Relaxed structures from a DFT study of Rh on Al's site in Ga3AlAs4 (P-43m)

They can include metastable forms and reference structures, such as a clean host or a free molecule. Learned potentials proposed many of the starting structures, and made any amorphous part.

A periodic cell (Al5As24Ga18Rh), relaxed in r2SCAN:
48
Lattice="-5.6712 -5.6712 5.6712 -5.6712 5.6712 5.6712 -5.6712 0 -11.3425" pbc="T T T"
As -7.096 1.429 -7.078
Ga -8.537 -2.888 -5.699
Al -5.677 0.002 -5.657
Ga -8.489 2.904 -5.693
As -10.01 -4.392 -4.378
As -7.13 -1.432 -4.279
As -9.928 1.485 -4.278
Ga -11.345 -2.907 -2.897
Ga -5.692 -2.828 -2.852
Ga -8.521 0.023 -2.861
Ga -11.35 2.925 -2.869
Ga -2.829 -0.023 -2.808
As -9.928 -1.443 -1.464
As -15.469 -1.268 -1.498
As -12.738 1.444 -1.465
As -7.108 -4.25 -1.44
As -4.294 -1.407 -1.419
As -7.089 1.414 -1.415
As -9.92 4.273 -1.409
Ga -8.509 -2.824 -0.002
Al -11.332 0.006 -0.038
Al -5.687 0.002 0.037
Ga -8.507 2.837 -0.002
As -9.908 -4.25 1.438
As -12.723 -1.407 1.416
As -9.925 1.414 1.413
As -7.095 4.275 1.408
As -7.09 -1.446 1.465
As -1.544 -1.264 1.498
As -4.284 1.445 1.461
Ga -11.324 -2.827 2.849
Ga -14.187 -0.025 2.807
Ga -5.668 -2.906 2.894
Ga -8.496 0.023 2.859
Ga -2.947 0.03 2.945
Ga -5.667 2.926 2.866
As -9.888 -1.431 4.278
As -4.308 -1.432 4.304
As -7.087 1.486 4.276
As -7.007 -4.389 4.376
Ga -8.48 -2.888 5.695
Al -11.338 0.005 5.657
Al -5.672 0.041 5.67
Ga -8.523 2.907 5.691
Rh -5.673 5.424 5.667
As -7.033 -1.434 7.034
As -9.916 1.43 7.079
Ga -8.396 0.023 8.392

A periodic cell (Al5As24Ga18Rh, atomic moments summing to 1.4 μB), relaxed in r2SCAN:
48
Lattice="-5.6712 -5.6712 5.6712 -5.6712 5.6712 5.6712 -5.6712 0 -11.3425" pbc="T T T"
As -7.124 1.433 -7.08
Ga -8.522 -2.886 -5.682
Al -5.699 0.002 -5.68
Ga -8.525 2.894 -5.669
As -7.115 -1.432 -4.27
As -9.93 1.445 -4.267
As -9.92 -4.351 -4.241
Ga -11.346 -2.881 -2.852
Ga -14.128 0.003 -2.881
Ga -8.511 0.011 -2.853
Ga -2.877 -0.012 -2.879
Ga -11.331 2.885 -2.857
Ga -5.683 -2.829 -2.84
As -7.071 -4.244 -1.398
As -9.924 -1.425 -1.442
As -4.272 -1.405 -1.427
As -12.74 1.427 -1.445
As -7.086 1.416 -1.424
As -9.92 4.264 -1.404
Ga -8.508 -2.824 -0.002
Al -11.333 0.003 -0.013
Al -5.682 0.001 0.013
Rh -0.004 0.003 0.002
Ga -8.507 2.828 -0.003
As -9.946 -4.245 1.393
As -12.742 -1.405 1.425
As -7.09 -1.428 1.441
As -1.429 -1.315 1.429
As -9.925 1.418 1.422
As -4.278 1.429 1.442
As -7.095 4.265 1.403
Ga -5.669 -2.882 2.849
Ga -11.332 -2.829 2.836
Ga -8.503 0.011 2.85
Ga -14.137 -0.014 2.875
Ga -2.889 0.006 2.877
Ga -5.683 2.887 2.853
As -7.1 -4.349 4.243
As -9.903 -1.428 4.267
As -4.281 -1.448 4.277
As -7.084 1.445 4.264
Ga -8.495 -2.884 5.674
Al -11.319 0.004 5.678
Al -5.673 0.007 5.671
Ga -8.487 2.894 5.666
As -7.065 -1.448 7.063
As -9.891 1.433 7.079
As -9.918 -1.313 9.918

A periodic cell (Al5As24Ga18Rh, charge +2), relaxed in r2SCAN:
48
Lattice="-5.6712 -5.6712 5.6712 -5.6712 5.6712 5.6712 -5.6712 0 -11.3425" pbc="T T T"
Ga -8.51 0.055 -8.491
As -7.094 1.442 -7.071
Ga -8.493 -2.816 -5.728
Al -5.676 0.001 -5.652
Ga -8.507 2.849 -5.614
As -9.965 -4.288 -4.296
As -7.104 -1.431 -4.258
As -12.768 -1.4 -4.241
As -9.911 1.405 -4.25
Ga -11.386 -2.82 -2.826
Ga -2.853 -0.051 -2.845
Ga -8.487 -0.009 -2.824
Ga -11.274 2.843 -2.842
Ga -5.664 2.822 -2.823
As -7.1 -4.254 -1.439
As -15.637 -1.36 -1.37
As -9.909 -1.435 -1.429
As -4.285 -1.414 -1.42
As -12.754 1.439 -1.441
As -7.083 1.413 -1.41
As -9.926 4.269 -1.405
Ga -8.506 -2.856 -0.005
Al -11.334 0 -0.023
Al -5.682 0.002 0.023
Rh -0.011 0.01 0.01
Ga -8.508 2.824 -0.005
As -9.912 -4.253 1.431
As -12.73 -1.414 1.419
As -7.101 -1.439 1.425
As -1.395 -1.378 1.384
As -9.926 1.413 1.406
As -4.264 1.442 1.444
As -7.091 4.268 1.4
Ga -5.628 -2.82 2.823
Ga -14.161 -0.052 2.839
Ga -8.524 -0.013 2.818
Ga -11.349 2.822 2.815
Ga -5.742 2.848 2.841
As -4.251 -1.404 4.244
As -7.103 1.404 4.247
As -7.051 -4.288 4.294
As -9.909 -1.432 4.251
Al -11.338 -0.002 5.648
Ga -8.508 2.844 5.61
Ga -8.519 -2.817 5.724
Al -5.673 0.015 5.672
As -9.926 1.44 7.071
Ga -8.507 0.06 8.488

A periodic cell (Al5As24Ga18Rh, charge -2), relaxed in r2SCAN:
48
Lattice="-5.6712 -5.6712 5.6712 -5.6712 5.6712 5.6712 -5.6712 0 -11.3425" pbc="T T T"
As -7.061 -1.206 -9.937
As -7.157 1.434 -7.091
As -9.974 -1.502 -7.023
Rh -11.337 -5.536 -5.665
Al -11.336 -0.005 -5.664
Al -5.72 0.024 -5.704
Ga -8.549 2.947 -5.711
Ga -8.531 -2.946 -5.626
As -12.694 -1.5 -4.305
As -7.103 -1.419 -4.266
As -9.939 1.477 -4.271
As -9.861 -4.421 -4.181
Ga -11.296 -2.938 -2.861
Ga -14.095 -0.073 -2.875
Ga -8.52 0.03 -2.867
Ga -2.908 0.01 -2.93
Ga -11.384 2.935 -2.875
Ga -5.677 -2.811 -2.814
As -9.925 -1.401 -1.435
As -4.26 -1.386 -1.423
As -15.611 -1.204 -1.388
As -12.73 1.424 -1.448
As -7.084 1.426 -1.428
As -9.915 4.265 -1.39
As -7.032 -4.224 -1.338
Ga -8.499 -2.78 0.008
Al -11.331 0.024 0.001
Al -5.67 0.026 0.018
Ga -8.499 2.835 0.009
As -9.971 -4.223 1.352
As -12.739 -1.391 1.439
As -9.916 1.426 1.445
As -7.081 4.267 1.406
As -7.071 -1.402 1.452
As -4.266 1.427 1.46
Ga -11.322 -2.812 2.832
Ga -5.698 -2.939 2.873
Ga -2.904 -0.07 2.888
Ga -14.092 0.008 2.94
Ga -8.48 0.029 2.879
Ga -5.617 2.935 2.89
As -7.139 -4.419 4.192
As -9.896 -1.416 4.282
As -7.063 1.478 4.288
Ga -8.464 -2.94 5.634
Al -11.28 0.027 5.718
Ga -8.451 2.95 5.726
As -9.839 1.434 7.104

A periodic cell (Al5As24Ga18Rh, charge -2, atomic moments summing to 1.4 μB), relaxed in r2SCAN:
48
Lattice="-5.6712 -5.6712 5.6712 -5.6712 5.6712 5.6712 -5.6712 0 -11.3425" pbc="T T T"
As -7.079 1.411 -7.108
Al -5.668 0.013 -5.683
Ga -8.504 2.864 -5.73
Ga -8.55 -2.872 -5.633
As -9.996 -4.351 -4.339
As -7.096 -1.399 -4.265
As -9.938 1.467 -4.267
Ga -11.297 -2.882 -2.891
Ga -14.125 -0.031 -2.882
Ga -8.524 0.029 -2.857
Ga -5.68 -2.812 -2.832
Ga -2.809 0.038 -2.807
Ga -11.401 2.879 -2.846
As -15.531 -1.355 -1.467
As -7.094 -4.24 -1.415
As -9.934 -1.4 -1.427
As -4.254 -1.41 -1.418
As -12.768 1.419 -1.413
As -7.088 1.428 -1.421
As -9.923 4.264 -1.425
Ga -8.509 -2.802 -0.002
Al -11.354 0.009 0
Al -5.664 0.008 0
Ga -8.509 2.854 -0.002
As -9.921 -4.241 1.414
As -12.762 -1.411 1.418
As -7.083 -1.402 1.427
As -9.928 1.428 1.42
As -4.248 1.418 1.409
As -7.094 4.264 1.423
As -1.484 -1.354 1.464
Ga -11.337 -2.813 2.83
Ga -14.206 0.038 2.805
Ga -5.615 2.878 2.841
Ga -5.715 -2.883 2.887
Ga -8.493 0.029 2.855
Ga -2.89 -0.03 2.878
As -7.016 -4.352 4.336
As -9.921 -1.399 4.264
As -4.295 -1.433 4.294
As -7.078 1.467 4.265
Ga -8.464 -2.872 5.627
Al -11.349 0.013 5.682
Al -5.673 0.014 5.671
Ga -8.511 2.864 5.727
Rh -5.671 5.488 5.669
As -7.048 -1.435 7.047
As -9.935 1.411 7.106

A periodic cell (Al5As24Ga18Rh, charge -4), relaxed in r2SCAN:
48
Lattice="-5.6712 -5.6712 5.6712 -5.6712 5.6712 5.6712 -5.6712 0 -11.3425" pbc="T T T"
As -9.943 -1.446 -7.056
As -7.065 1.374 -7.142
As -9.979 4.311 -7.014
Ga -8.513 2.833 -5.773
Al -11.335 -0.02 -5.664
Al -5.649 0.033 -5.7
Ga -8.543 -2.861 -5.582
As -9.971 -4.332 -4.306
As -12.725 -1.448 -4.273
As -9.934 1.452 -4.258
As -12.688 4.315 -4.319
As -7.06 -1.352 -4.242
Ga -11.259 -2.872 -2.875
Ga -5.667 -2.775 -2.797
Ga -14.187 -0.111 -2.788
Ga -8.513 0.053 -2.839
Ga -2.794 0.079 -2.818
Ga -11.447 2.847 -2.84
As -7.074 -4.203 -1.362
As -4.207 -1.407 -1.402
As -9.934 -1.348 -1.394
As -12.795 1.39 -1.373
As -7.063 1.456 -1.423
As -9.921 4.253 -1.428
Ga -8.499 -2.743 0.013
Rh -17.001 0 0.006
Al -11.367 0.025 0.037
Al -5.635 0.023 -0.022
Ga -8.501 2.863 0.008
As -9.924 -4.206 1.383
As -12.792 -1.405 1.415
As -7.065 -1.343 1.414
As -4.202 1.389 1.384
As -9.939 1.457 1.442
As -7.076 4.248 1.443
Ga -11.337 -2.779 2.81
Ga -2.812 -0.111 2.798
Ga -14.198 0.084 2.829
Ga -5.737 -2.872 2.887
Ga -8.49 0.052 2.857
Ga -5.552 2.839 2.853
As -7.021 -4.336 4.319
As -9.946 -1.355 4.258
As -7.068 1.452 4.276
Ga -8.453 -2.86 5.59
Al -11.353 0.032 5.719
Ga -8.487 2.837 5.787
As -9.933 1.377 7.155

A periodic cell (Al5As24Ga18Rh, charge -3, atomic moments summing to 0.7 μB), relaxed in r2SCAN:
48
Lattice="-5.6712 -5.6712 5.6712 -5.6712 5.6712 5.6712 -5.6712 0 -11.3425" pbc="T T T"
As -7.055 -1.307 -9.942
As -7.105 1.403 -7.114
As -9.959 -1.467 -7.038
Rh -11.338 -5.661 -5.667
Al -11.335 -0.006 -5.663
Al -5.68 0.026 -5.699
Ga -8.517 2.89 -5.741
Ga -8.542 -2.903 -5.602
As -9.932 -4.374 -4.257
As -12.71 -1.466 -4.289
As -7.082 -1.388 -4.255
As -9.934 1.471 -4.265
Ga -11.278 -2.9 -2.869
Ga -8.518 0.041 -2.857
Ga -2.842 0.056 -2.863
Ga -5.671 -2.792 -2.804
Ga -14.139 -0.085 -2.835
Ga -11.414 2.886 -2.845
As -7.056 -4.212 -1.351
As -9.931 -1.372 -1.415
As -4.232 -1.393 -1.413
As -15.612 -1.305 -1.382
As -12.764 1.404 -1.405
As -7.078 1.441 -1.426
As -9.916 4.264 -1.413
Ga -8.5 -2.758 0.009
Al -11.35 0.022 0.022
Al -5.652 0.025 -0.004
Ga -8.501 2.858 0.006
As -9.945 -4.213 1.371
As -12.764 -1.397 1.433
As -7.067 -1.371 1.432
As -9.927 1.445 1.44
As -4.232 1.406 1.42
As -7.081 4.261 1.427
Ga -11.327 -2.796 2.825
Ga -5.719 -2.902 2.881
Ga -2.86 -0.087 2.85
Ga -8.485 0.044 2.865
Ga -14.154 0.059 2.873
Ga -5.585 2.884 2.862
As -7.069 -4.369 4.265
As -9.918 -1.383 4.27
As -7.065 1.466 4.279
Ga -8.457 -2.896 5.61
Al -11.321 0.028 5.716
Ga -8.474 2.889 5.754
As -9.891 1.405 7.127

A periodic cell (Al5As24Ga18Rh, charge -1, atomic moments summing to 0.7 μB), relaxed in r2SCAN:
48
Lattice="-5.6712 -5.6712 5.6712 -5.6712 5.6712 5.6712 -5.6712 0 -11.3425" pbc="T T T"
As -7.117 1.442 -7.079
Ga -8.555 -2.916 -5.656
Al -5.699 0.014 -5.673
Ga -8.507 2.933 -5.699
Rh -11.34 5.442 -5.672
As -9.981 -4.419 -4.313
As -12.696 -1.455 -4.315
As -7.129 -1.424 -4.276
As -9.936 1.497 -4.273
Ga -11.314 -2.915 -2.889
Ga -14.064 0.003 -2.942
Ga -8.526 0.034 -2.863
Ga -11.368 2.933 -2.852
Ga -5.686 -2.813 -2.842
Ga -2.845 0.023 -2.848
As -9.928 -1.422 -1.451
As -15.494 -1.265 -1.505
As -7.074 -4.234 -1.405
As -4.276 -1.387 -1.432
As -12.739 1.439 -1.448
As -7.091 1.425 -1.419
As -9.918 4.283 -1.4
Ga -8.507 -2.811 0.001
Al -11.333 0.013 -0.018
Al -5.68 0.01 0.022
Ga -8.505 2.851 0.001
As -9.94 -4.236 1.407
As -12.735 -1.388 1.435
As -9.92 1.427 1.422
As -4.274 1.438 1.447
As -7.093 4.285 1.403
As -7.084 -1.424 1.455
As -1.516 -1.262 1.507
Ga -11.326 -2.814 2.844
Ga -14.166 0.021 2.85
Ga -5.695 -2.914 2.89
Ga -8.487 0.035 2.864
Ga -2.946 0.008 2.943
Ga -5.644 2.931 2.85
As -7.029 -4.419 4.315
As -4.314 -1.452 4.315
As -9.885 -1.421 4.278
As -7.075 1.497 4.274
Ga -8.457 -2.915 5.652
Al -11.314 0.017 5.676
Al -5.671 0.037 5.673
Ga -8.502 2.934 5.7
As -9.892 1.442 7.084

A periodic cell (Al5As24Ga18Rh, charge -1, atomic moments summing to 2.1 μB), relaxed in r2SCAN:
48
Lattice="-5.6712 -5.6712 5.6712 -5.6712 5.6712 5.6712 -5.6712 0 -11.3425" pbc="T T T"
As -7.085 1.414 -7.104
Ga -8.524 -2.839 -5.658
Al -5.67 0.008 -5.683
Ga -8.516 2.839 -5.698
As -9.944 -4.271 -4.272
As -7.086 -1.404 -4.258
As -9.928 1.423 -4.257
Ga -11.326 -2.842 -2.851
Ga -5.672 -2.821 -2.832
Ga -8.508 0.012 -2.839
Ga -2.824 0.019 -2.829
Ga -11.366 2.835 -2.84
As -7.088 -4.246 -1.412
As -9.926 -1.402 -1.414
As -4.247 -1.415 -1.416
As -12.775 1.414 -1.409
As -7.083 1.426 -1.418
As -9.927 4.256 -1.425
Ga -8.508 -2.822 -0.002
Al -11.354 0.005 0.004
Al -5.662 0.006 -0.004
Rh -0.004 -0.002 0.003
Ga -8.509 2.847 -0.003
As -9.927 -4.247 1.41
As -12.767 -1.416 1.415
As -7.089 -1.402 1.411
As -9.932 1.426 1.416
As -4.241 1.415 1.409
As -7.088 4.255 1.421
Ga -11.343 -2.822 2.829
Ga -5.689 -2.841 2.847
Ga -14.189 0.02 2.824
Ga -8.508 0.012 2.836
Ga -2.825 -0.027 2.82
Ga -5.649 2.838 2.839
As -7.069 -4.272 4.268
As -9.929 -1.404 4.254
As -4.26 -1.417 4.255
As -7.087 1.423 4.255
As -4.277 4.269 4.274
Ga -8.491 -2.841 5.652
Al -11.346 0.007 5.681
Al -5.674 -0.004 5.672
Ga -8.5 2.838 5.694
As -7.087 -1.418 7.086
As -9.931 1.414 7.102
As -7.073 4.262 7.072
Ga -8.52 -0.025 8.52

A periodic cell (Al5As24Ga18Rh, charge +1, atomic moments summing to 0.7 μB), relaxed in r2SCAN:
48
Lattice="-5.6712 -5.6712 5.6712 -5.6712 5.6712 5.6712 -5.6712 0 -11.3425" pbc="T T T"
As -7.09 1.434 -7.076
Ga -8.502 -2.837 -5.717
Al -11.342 0.026 -5.669
Al -5.668 0.007 -5.654
Ga -8.489 2.867 -5.647
As -9.973 -4.315 -4.333
As -12.739 -1.41 -4.266
As -7.112 -1.421 -4.267
As -9.919 1.445 -4.263
Ga -11.364 -2.857 -2.858
Ga -5.686 -2.832 -2.85
Ga -14.124 0.044 -2.886
Ga -11.307 2.888 -2.86
Ga -8.502 0.015 -2.84
Ga -2.841 -0.032 -2.816
As -12.738 1.449 -1.451
As -7.108 -4.247 -1.44
As -9.917 -1.431 -1.446
As -4.29 -1.409 -1.415
As -15.542 -1.328 -1.426
As -7.082 1.421 -1.41
As -9.918 4.276 -1.409
Ga -8.506 -2.83 -0.002
Al -11.328 0.01 -0.028
Al -5.684 0.007 0.032
Ga -8.503 2.838 -0.001
As -9.903 -4.247 1.438
As -12.72 -1.408 1.416
As -7.094 -1.436 1.449
As -1.473 -1.327 1.434
As -9.924 1.423 1.412
As -7.092 4.278 1.413
As -4.274 1.449 1.452
Ga -11.325 -2.831 2.849
Ga -14.17 -0.035 2.816
Ga -8.508 0.015 2.841
Ga -5.645 -2.858 2.859
Ga -2.886 0.047 2.887
Ga -5.703 2.888 2.858
As -7.046 -4.312 4.339
As -9.901 -1.417 4.266
As -4.273 -1.411 4.27
As -7.091 1.446 4.265
Ga -8.518 2.869 5.648
Ga -8.51 -2.834 5.715
Al -11.343 0.009 5.656
Rh -5.673 5.59 5.673
As -9.92 1.433 7.081

A periodic cell (Al5As24Ga18Rh), relaxed in r2SCAN with forces of up to 0.15 eV/Å left:
48
Lattice="-5.6712 -5.6712 5.6712 -5.6712 5.6712 5.6712 -5.6712 0 -11.3425" pbc="T T T"
As -7.092 1.387 -7.116
Ga -8.515 -2.886 -5.715
Al -5.678 -0.026 -5.686
Ga -8.458 2.833 -5.692
As -9.979 -4.403 -4.413
As -7.123 -1.443 -4.285
As -9.926 1.442 -4.29
As -4.265 1.391 -4.241
Ga -11.345 -2.936 -2.93
Ga -5.713 -2.857 -2.851
Ga -14.08 -0.003 -2.914
Ga -8.524 -0.006 -2.86
Ga -11.343 2.916 -2.92
Ga -2.876 -0.031 -2.787
Ga -5.665 2.826 -2.826
As -9.937 -1.473 -1.477
As -12.727 1.444 -1.485
As -7.136 -4.276 -1.443
As -4.333 -1.435 -1.411
As -15.453 -1.333 -1.442
As -7.103 1.398 -1.416
As -9.917 4.252 -1.437
Al -11.329 -0.01 -0.059
Ga -8.534 -2.854 -0.004
Al -5.717 -0.013 0.045
Ga -8.521 2.82 -0.002
As -12.717 -1.431 1.394
As -1.56 -1.3 1.428
As -9.939 1.396 1.408
As -7.129 4.266 1.437
As -7.118 -1.471 1.465
As -4.326 1.443 1.472
Ga -14.184 -0.047 2.776
Ga -5.711 -2.934 2.917
Ga -8.523 -0.002 2.857
Ga -2.956 0.001 2.9
Ga -5.702 2.912 2.906
As -4.314 -1.459 4.288
As -9.937 -1.425 4.283
As -7.121 1.446 4.284
As -7.095 -4.382 4.412
Rh -5.686 5.455 5.639
Ga -8.549 -2.872 5.7
Al -11.381 -0.005 5.675
Al -5.686 0.008 5.663
Ga -8.575 2.854 5.69
As -7.06 -1.458 7.033
As -9.949 1.395 7.113

A periodic cell (Al5As24Ga18Rh, charge -3, atomic moments summing to 0.7 μB), relaxed in r2SCAN with forces of up to 0.12 eV/Å left:
48
Lattice="-5.6712 -5.6712 5.6712 -5.6712 5.6712 5.6712 -5.6712 0 -11.3425" pbc="T T T"
As -6.901 -1.194 -10.027
Ga -8.417 -0.043 -8.505
As -7.113 1.447 -7.007
Ga -9.285 -3.587 -6.092
Rh -11.098 -5.286 -5.657
Ga -8.566 2.905 -5.654
Al -11.289 0.005 -5.65
Al -5.715 0.019 -5.557
As -12.681 -1.471 -4.282
As -7.183 -1.461 -4.302
As -9.944 1.469 -4.189
As -9.787 -4.233 -3.863
Ga -5.712 -2.69 -2.803
Ga -14.1 -0.085 -2.848
Ga -8.445 0.019 -2.847
Ga -2.803 0.065 -2.839
Ga -11.416 2.947 -2.826
Ga -11.327 -2.815 -2.718
As -4.208 -1.35 -1.384
As -12.791 1.421 -1.412
As -7.064 1.478 -1.398
As -7 -4.188 -1.292
As -15.617 -1.26 -1.337
As -9.939 -1.304 -1.348
As -9.935 4.256 -1.304
Ga -8.519 -2.76 0.017
Al -5.626 0.084 0.011
Al -11.366 0.093 0.074
Ga -8.499 2.841 0.063
As -9.917 -4.196 1.428
As -7.109 -1.298 1.385
As -7.046 4.273 1.445
As -12.763 -1.368 1.476
As -4.194 1.443 1.457
As -9.938 1.482 1.515
Ga -5.729 -2.757 2.771
Ga -11.309 -2.77 2.861
Ga -8.487 0.067 2.899
Ga -5.577 2.905 2.904
Ga -14.085 -0.019 3.051
As -6.997 -4.27 4.185
As -4.269 -1.427 4.233
As -9.882 -1.379 4.308
As -7.037 1.47 4.307
Ga -8.416 -2.898 5.626
Al -11.261 0.061 5.761
Ga -8.407 2.955 5.759
As -9.834 1.472 7.136

A periodic cell (Al11As48Ga36Rh, charge +2), relaxed in r2SCAN:
96
Lattice="5.6712 11.3425 5.6712 5.6712 5.6712 -11.3425 -5.6712 11.3425 -5.6712" pbc="T T T"
As 1.353 18.393 -15.658
Ga 2.843 11.345 -14.165
Ga 0.031 14.184 -14.171
Ga 2.83 16.99 -14.178
As 4.257 12.762 -12.752
As 1.416 15.602 -12.75
As 4.246 18.435 -12.763
As 4.251 24.096 -12.757
Ga 2.84 8.507 -11.283
Al 5.672 11.348 -11.336
Al 0.01 11.356 -11.333
Ga 2.847 14.179 -11.335
Al 0.002 17.015 -11.333
Al 5.673 17.011 -11.335
Ga 2.832 19.842 -11.337
Al 5.669 22.675 -11.339
Rh 5.677 28.304 -11.325
As 4.253 9.942 -9.913
As 1.417 12.775 -9.923
As 7.085 12.768 -9.924
As -1.422 15.607 -9.92
As 4.246 15.613 -9.921
As 1.411 18.435 -9.924
As 7.1 18.443 -9.908
As 4.255 21.265 -9.922
As 7.084 24.093 -9.923
Ga 2.815 5.724 -8.493
Ga -0.011 8.531 -8.491
Ga 5.625 8.504 -8.499
Ga 8.494 11.337 -8.514
Ga -2.827 11.397 -8.521
Ga 2.825 11.359 -8.494
Ga 0.005 14.198 -8.507
Ga 5.657 14.178 -8.519
Ga 2.831 17.025 -8.5
Ga 8.508 16.982 -8.499
Ga 5.67 19.847 -8.494
Ga 2.836 22.68 -8.51
As 4.247 7.089 -7.07
As 1.417 9.936 -7.088
As 7.091 9.908 -7.102
As -1.403 12.761 -7.089
As 4.255 12.771 -7.086
As 1.418 15.608 -7.081
As 7.071 15.605 -7.091
As 4.25 18.438 -7.079
As 7.107 21.249 -7.078
As 1.414 21.273 -7.092
As 4.244 24.108 -7.093
As 10.006 18.363 -7.005
Ga 2.847 2.86 -5.676
Al 0.003 5.685 -5.655
Ga 2.83 8.527 -5.661
Al 0.005 11.344 -5.663
Al 5.666 11.339 -5.686
Ga -2.832 14.178 -5.712
Ga 2.83 14.181 -5.667
Ga 8.491 14.178 -5.71
Al -0.02 17.011 -5.671
Al 5.656 17.015 -5.665
Ga 2.824 19.85 -5.674
Ga -2.836 8.513 -5.634
As 1.416 12.764 -4.257
As 7.092 12.763 -4.258
As 9.93 15.636 -4.273
As 4.236 21.271 -4.253
As 1.415 7.103 -4.25
As -1.414 9.931 -4.25
As 4.257 9.937 -4.249
As -1.433 15.58 -4.245
As 4.246 15.604 -4.25
As 1.407 18.436 -4.244
As 7.064 18.44 -4.248
Ga 0.056 2.837 -2.828
Ga 2.843 5.689 -2.84
Ga 0.002 8.507 -2.819
Ga 5.671 8.509 -2.838
Ga 2.837 11.352 -2.835
Ga 0.001 14.17 -2.833
Ga 5.662 14.177 -2.841
Ga 2.825 17.011 -2.828
Ga -0.045 19.85 -2.844
As 1.424 4.272 -1.413
As 4.252 7.1 -1.411
As 1.415 9.941 -1.421
As 4.257 12.765 -1.416
As 1.414 15.593 -1.41
As 7.082 15.597 -1.428
As 4.242 18.437 -1.419
As 1.387 21.312 -1.403
Ga 2.818 8.507 -0.009
Al 5.67 11.342 -0.01
Ga 2.842 14.175 0.005
As 4.246 9.933 1.406
As 7.088 12.768 1.399
As 4.258 15.576 1.441

A periodic cell (Al11As48Ga36Rh, charge +1, atomic moments summing to 0.7 μB), relaxed in r2SCAN:
96
Lattice="5.6712 11.3425 5.6712 5.6712 5.6712 -11.3425 -5.6712 11.3425 -5.6712" pbc="T T T"
Ga 2.843 11.356 -14.166
Ga 0.023 14.208 -14.187
As 4.248 24.105 -12.762
As 1.423 15.608 -12.75
Ga 2.825 8.52 -11.337
Al -0.013 11.369 -11.331
Ga 2.842 14.185 -11.334
Al 0.008 17.023 -11.337
Al 5.672 17.023 -11.34
Ga 2.839 19.859 -11.341
Al 5.672 22.701 -11.337
As 4.256 9.929 -9.934
As 1.417 12.773 -9.923
As 7.08 12.782 -9.931
As -1.416 15.614 -9.921
As 4.247 15.62 -9.925
As 1.415 18.45 -9.928
As 7.067 18.465 -9.938
As 4.244 21.297 -9.926
Ga 2.845 5.722 -8.521
Ga 0.001 8.529 -8.497
Ga 5.651 8.484 -8.53
Ga -2.843 11.394 -8.487
Ga 2.838 11.352 -8.507
Ga 0.011 14.205 -8.505
Ga 5.659 14.191 -8.515
Ga 2.832 17.035 -8.503
Ga 8.467 17.028 -8.531
Ga 5.661 19.872 -8.507
Ga 2.831 22.706 -8.507
As 4.259 7.098 -7.078
As 1.422 9.942 -7.089
As 7.09 9.914 -7.112
As -1.393 12.773 -7.083
As 4.254 12.773 -7.092
As 1.419 15.622 -7.078
As 7.071 15.62 -7.098
As 9.916 18.382 -7.072
As 4.25 18.454 -7.087
As 1.411 21.287 -7.091
As 7.078 21.285 -7.082
As 4.247 24.131 -7.095
Ga 2.842 2.858 -5.666
Al 0.017 5.684 -5.677
Ga 2.837 8.526 -5.666
Al 5.673 11.347 -5.691
Al 0.013 11.351 -5.66
Ga -2.843 14.162 -5.692
Ga 2.834 14.188 -5.67
Ga 8.516 14.215 -5.707
Al -0.013 17.027 -5.659
Al 5.656 17.027 -5.672
Ga 2.824 19.862 -5.671
Ga -2.824 8.524 -5.642
As 1.425 7.096 -4.253
As 4.26 9.946 -4.254
As -4.256 12.666 -4.272
As 1.417 12.78 -4.252
As 7.102 12.786 -4.276
As 4.248 15.612 -4.254
As 9.982 15.661 -4.299
As 7.075 18.45 -4.264
As -1.395 9.932 -4.242
As -1.433 15.59 -4.249
As 1.403 18.464 -4.23
As 4.228 21.28 -4.235
Ga 0.006 2.838 -2.825
Ga 2.841 5.68 -2.828
Ga 0.019 8.511 -2.823
Ga 5.67 8.516 -2.836
Ga -2.802 11.329 -2.808
Ga 2.838 11.36 -2.836
Ga 0.004 14.191 -2.826
Ga 5.664 14.181 -2.845
Ga 2.834 17.033 -2.83
Ga -0.03 19.893 -2.808
As 1.413 4.257 -1.411
As -1.407 7.104 -1.409
As 4.254 7.104 -1.409
As 1.423 9.946 -1.414
As -1.405 12.777 -1.407
As 4.252 12.778 -1.414
As 1.417 15.624 -1.416
As 7.104 15.599 -1.444
As 4.254 18.449 -1.415
As 1.396 21.325 -1.339
Rh -0.005 0.037 -0.012
Al 0.002 5.679 0.003
Ga 2.834 8.522 0.003
Al 5.667 11.356 -0.003
Ga 2.832 14.196 0
As 4.246 9.954 1.421
As 7.077 12.775 1.417
As 4.259 15.604 1.421
As 1.423 18.438 1.421
Ga 2.822 5.679 2.823
